Task: estimate the r2SCAN meta-GGA result for CuMgCr<sub>4</sub>Se<sub>8</sub> in No. 216 (600 K).
Answer: median mean free path (MFP) of heat-conducting phonons 43 nm, median v<sub>g</sub> of heat-carrying phonons 2.1 km s⁻¹ and thermal-conductivity-weighted median phonon lifetime 15 ps

Task: estimate the r²SCAN+rVV10 result for Ba<sub>2</sub>MgSbAs in No. 36 (300 K).
Answer: median mean free path (MFP) of heat-conducting phonons 27 nm, median v<sub>g</sub> of heat-carrying phonons 1.7 km s⁻¹ and thermal-conductivity-weighted median phonon lifetime 14 ps

Q: What does r2SCAN meta-GGA give for Ba2LaRuO6 in C2/m (T = 300 K)?
A: The median mean free path (MFP) of heat-conducting phonons is 2.4 nm, the median v<sub>g</sub> of heat-carrying phonons is 2.0 km s⁻¹ and the thermal-conductivity-weighted median phonon lifetime is 1.4 ps.

Q: What does r²SCAN+rVV10 give for GeAs in R3m (at 300 K)?
A: The median mean free path (MFP) of heat-conducting phonons is 150 nm, the median v<sub>g</sub> of heat-carrying phonons is 2.4 km s⁻¹ and the thermal-conductivity-weighted median phonon lifetime is 54 ps.

Q: What does r²SCAN+rVV10 give for InGeSe in R-3m (at 600 K)?
A: The median mean free path (MFP) of heat-conducting phonons is 41 nm, the median v<sub>g</sub> of heat-carrying phonons is 1.8 km s⁻¹ and the thermal-conductivity-weighted median phonon lifetime is 23 ps.

Q: What does r²SCAN+U give for MgMnInO<sub>4</sub> in No. 91 (300 K)?
A: The median mean free path (MFP) of heat-conducting phonons is 170 nm, the median v<sub>g</sub> of heat-carrying phonons is 3.5 km s⁻¹ and the thermal-conductivity-weighted median phonon lifetime is 36 ps.

Task: estimate the r2SCAN meta-GGA result for monoclinic Nb6C5 in C2/m (at 300 K).
Answer: median mean free path (MFP) of heat-conducting phonons 130 nm, median v<sub>g</sub> of heat-carrying phonons 2.6 km s⁻¹ and thermal-conductivity-weighted median phonon lifetime 58 ps

Task: estimate the r2SCAN meta-GGA result for reedmergnerite (NaSi<sub>3</sub>BO<sub>8</sub>) (300 K).
Answer: median mean free path (MFP) of heat-conducting phonons 33 nm, median v<sub>g</sub> of heat-carrying phonons 3.7 km s⁻¹ and thermal-conductivity-weighted median phonon lifetime 6.9 ps

Task: estimate the r2SCAN meta-GGA result for zinc-blende BeSe (300 K).
Answer: median mean free path (MFP) of heat-conducting phonons 120 nm, median v<sub>g</sub> of heat-carrying phonons 3.1 km s⁻¹ and thermal-conductivity-weighted median phonon lifetime 37 ps

Q: What does r²SCAN+rVV10 give for AgInTe<sub>2</sub> in No. 115 (300 K)?
A: The median mean free path (MFP) of heat-conducting phonons is 19 nm, the median v<sub>g</sub> of heat-carrying phonons is 1.4 km s⁻¹ and the thermal-conductivity-weighted median phonon lifetime is 15 ps.

Task: estimate the r2SCAN meta-GGA result for Ca3C3Se in P1 (at 300 K).
Answer: median mean free path (MFP) of heat-conducting phonons 16 nm, median v<sub>g</sub> of heat-carrying phonons 3.7 km s⁻¹ and thermal-conductivity-weighted median phonon lifetime 4.0 ps

Task: estimate the r²SCAN+rVV10 result for Ag<sub>3</sub>NbTe<sub>2</sub>S<sub>2</sub> in No. 35 (300 K).
Answer: median mean free path (MFP) of heat-conducting phonons 76 nm, median v<sub>g</sub> of heat-carrying phonons 1.4 km s⁻¹ and thermal-conductivity-weighted median phonon lifetime 43 ps

Task: estimate the r2SCAN meta-GGA result for BiInTa<sub>2</sub>O<sub>8</sub> in No. 2 (300 K).
Answer: median mean free path (MFP) of heat-conducting phonons 10 nm, median v<sub>g</sub> of heat-carrying phonons 2.2 km s⁻¹ and thermal-conductivity-weighted median phonon lifetime 4.8 ps

Q: What does r2SCAN meta-GGA give for hexagonal La<sub>2</sub>O<sub>3</sub> (300 K)?
A: The median mean free path (MFP) of heat-conducting phonons is 9.7 nm, the median v<sub>g</sub> of heat-carrying phonons is 2.9 km s⁻¹ and the thermal-conductivity-weighted median phonon lifetime is 3.6 ps.

Task: estimate the r2SCAN meta-GGA result for Lu<sub>3</sub>Au<sub>3</sub>Sb<sub>4</sub> in No. 220 (600 K).
Answer: median mean free path (MFP) of heat-conducting phonons 18 nm, median v<sub>g</sub> of heat-carrying phonons 1.7 km s⁻¹ and thermal-conductivity-weighted median phonon lifetime 9.4 ps

Task: estimate the r2SCAN meta-GGA result for Na<sub>14</sub>Cd<sub>2</sub>O<sub>9</sub> in No. 147 (300 K).
Answer: median mean free path (MFP) of heat-conducting phonons 33 nm, median v<sub>g</sub> of heat-carrying phonons 3.0 km s⁻¹ and thermal-conductivity-weighted median phonon lifetime 9.0 ps